First-principles data

When a surface Ta atom (bonded to 5 N, and to Si of the adsorbate; 0.6 Å below the adsorbate-free surface's top heavy atom) beside reacted SiHCl3 (split into Cl2HSi (on Ta) and Cl (on Ta)) on distorted, bare (100) slab of cubic TaN (surface coverage 0.65 nm⁻²) is calculated with RPBE ΔSCF on r2SCAN+rVV10 geometries (remark: its lab check passed, but had no case like this; the thin slab distorts; the surface is metastable, as it has a lower form; the slab is probably too thin, so it may be 0.4 eV off; its calibration, in a metal, may not carry over; other products may be lower), the binding energy Eb of the tantalum 4f7/2 level with respect to the Fermi energy after calibration to one experimental line is 23.49 eV.